Simulation summary

FeTaO4 (space group P2/c), (001) surface, ending in 2 O over FeTa by r2SCAN+U → surface formation energy 1.5 J/m2
AgPtB(10-11) surface (space group R-3m), outermost layer Ag, subsurface B by r²SCAN → surface formation energy 1.3 J/m2
NiAs-type SnIr(10-10) surface, outermost layer Sn, subsurface 2 Ir by r²SCAN → surface formation energy 1.3 J/m2
AgYTe2(001) surface (space group P-42_1m), outermost layer 2 Te, subsurface Y by r2SCAN+rVV10 → surface formation energy 0.5 J/m2
ZnSr2SbN(10-1) surface (space group P2_1/m), outermost layer Sb, subsurface Sr by r2SCAN+rVV10 → surface formation energy 0.8 J/m2
Zn3Ba2As2O2(101) surface (space group I4/mmm), outermost layer half a plane of ZnO, subsurface As by r²SCAN → surface formation energy 0.8 J/m2
caesium silver antimony chloride double perovskite(110) surface (space group Fm-3m), outermost layer half a plane of Cl, subsurface Cs2AgSbCl2 by r2SCAN+rVV10 → surface formation energy 0.3 J/m2
ZnPd5P(101) surface (space group P4/mmm), outermost layer half a plane of Pd, subsurface Pd and Pd by r²SCAN → surface formation energy 1.5 J/m2